First-principles data

With r²SCAN+rVV10, we obtain for CsOH·3H₂O(100) surface (P2₁/c) (outermost layer a half-occupied layer of H, subsurface a half-occupied layer of O, a half-occupied layer of H and 2 H) a filled surface states above valence top of 0.66 eV and a tensile surface stress averaged over directions of 0.3 N/m.
Calculations on N at the S position (NS) in cobalt arsenic sulfide (Pmn2₁) (in the growth environment that most promotes this defect) with r²SCAN with HSE06 band edges yield a formation energy with Fermi level at valence band top (charge 0) of 2.80 eV and a formation energy with Fermi level at valence band top (charge -1) of 2.81 eV.
With r²SCAN with HSE06 band edges, we obtain for Al at the Zr position (AlZr) in CaZr(SO₄)₃ (R3c) a transition level above valence band (0/-1) of 2.07 eV and a transition level below conduction band (0/-1) of 3.83 eV.
With HSE06, we obtain for an As vacancy (VAs) in Sr₄As₂O (I4/mmm) (remark: further charges may be stable) a transition level above valence band (+3/+2) of 0.09 eV, a transition level below conduction band (+3/+2) of 1.74 eV, a transition level above valence band (+2/+1) of 0.91 eV, a transition level below conduction band (+2/+1) of 0.92 eV, a transition level above valence band (+1/0) of 1.83 eV and a transition level below conduction band (+1/0) of 0.00 eV.
With r2SCAN, we obtain for GeVO₂(101̄1) surface (R3̄m) (outermost layer Ge, subsurface O and, on the other side, outermost layer O, subsurface V) a mean surface energy of 0.85 J/m² and a mean tensile surface stress averaged over directions of -0.5 N/m.
Calculations on an In vacancy (VIn) in InGa₃N₄ (Cm) with r²SCAN with HSE06 band edges (remark: further charges may be stable) yield a unpaired electrons (charge +3) of 0.00, a unpaired electrons (charge +1) of 0.00, a unpaired electrons (charge 0) of 3, a unpaired electrons (charge -1) of 2 and a unpaired electrons (charge -2) of 1.
Calculations on MgZnO₂(101̄4) surface (R3̄m) (outermost layer MgZnO₂, subsurface MgZnO₂, from the bulk band edges) with r2SCAN yield an electron affinity of 1.98 eV.
Calculations on Sr₂PdO₃(110) surface (Immm) (outermost layer a half-occupied layer of O, subsurface Sr₂PdO₂, from the bulk band edges) with HSE06 yield an ionization potential of 5.04 eV.
Calculations on Cl on O's site in Li5TaO5 (C2/m) (site 4i at 0.16 0 0.82) with r²SCAN with HSE06 band edges (remark: further charges may be stable) yield a unpaired electrons (charge +1) of 0.00 and a unpaired electrons (charge 0) of 1.
Calculations on chalcopyrite BeGeAs₂(101) surface (outermost layer As, subsurface Be and, on the other side, outermost layer Be, subsurface As) with r2SCAN yield a mean surface energy of 1.17 J/m² and a mean tensile surface stress averaged over directions of 1.3 N/m.
With r²SCAN+rVV10, we obtain for a disordered solid solution of Zn₀.₈₆₇Cr₀.₁₃₃Te (F4̄3m) a volume of 28.4 Å³ per atom.
Calculations on the (101) surface of V2O(PO4) (I41/amd) (ending in half a plane of V over O) with r2SCAN yield a work function of 3.29 eV.
Calculations on P at the Si position neighboring a Si vacancy (PSi–VSi) in zinc-blende SiGe (ordered alloy phase) with HSE06 (remark: P_Si–v_Si can rearrange into a lower defect; P_Si(+1) can rearrange into a lower defect) yield a binding energy (positive if they attract) (P_Si(+1) + v_Si(-1) → P_Si–v_Si(0)) of 0.44 eV.
With HSE06, we obtain for the (100) surface of Ag5SbS4 (Cmc21) (ending in S over 2 Ag, from the bulk band edges) an ionization potential of 5.68 eV.
Calculations on a neutral Ba vacancy (VBa) in BaCoOS (Cmcm) (under barium-rich conditions) with r2SCAN yield a unrelaxed formation energy of 6.35 eV and a change of net moment of 0.0 μB.
Calculations on O at the P position (OP) in Ag₃P₁₁ (Cm) (position 2a, x/a = 0.81, y/b = 0, z/c = 0.04) with HSE06 yield a transition level above valence band (+1/-1) of 0.89 eV and a transition level below conduction band (+1/-1) of 0.56 eV.